With GLLB-SC, we obtain for Sc2SnSe4 (Fd-3m) a theoretical min. direct gap of 1.559 eV. Calculations on Y2C3N6 (C2/m) (+2.4% biaxial strain parallel to (001), zero out-of-plane strain) with DFT-HSE06 yield a theoretical min. direct gap of 3.820 eV, a ΔE vs. the undeformed cell of 8.639 meV per atom and a mean in-plane stress σ_∥ (positive = tensile) of 4.291 GPa. Calculations on NaN3 (I4/mcm) with DFT-HSE06 yield a theoretical min. direct gap of 4.992 eV and a hole effective mass (harmonic mean over directions) of 1.407 m_0. With DFT-HSE06, we obtain for In3Ga4P6As (R3m) ((0001) biaxial strain, ε = -3%) a theoretical min. direct gap of 1.615 eV, a ΔE vs. the undeformed cell of 22.72 meV per atom and a mean in-plane stress σ_∥ (positive = tensile) of -5.503 GPa. With optB88-vdW, we obtain for SnPb5S2Te4 (Cm) a theoretical min. direct gap of 0.673 eV. Calculations on CdZnSeTe (I212121) with DFT-HSE06 yield a theoretical min. direct gap of 1.591 eV. With DFT-HSE06, we obtain for Ag2In2SeS3 (C2) a theoretical min. direct gap of 1.379 eV. With r2SCANh, we obtain for Mg2SnSiN4 (I-42m) a theoretical min. direct gap of 3.075 eV. With CAM-B3LYP, we obtain for Ga3AsSb2 (Imm2) a theoretical min. direct gap of 2.860 eV. Calculations on Li3TeH (Pm-3m) with DFT-PBEsol yield a theoretical min. direct gap of 3.691 eV. Calculations on AlVO4 (F-43m) (-1% biaxial strain in the (001) plane) with DD-RSH-CAM yield a theoretical min. direct gap of 8.490 eV. Calculations on Sr3In2O5Se (P4/mmm) (same cell size and shape as Ba3In2O5Se) with HSE12s yield a theoretical min. direct gap of 1.193 eV.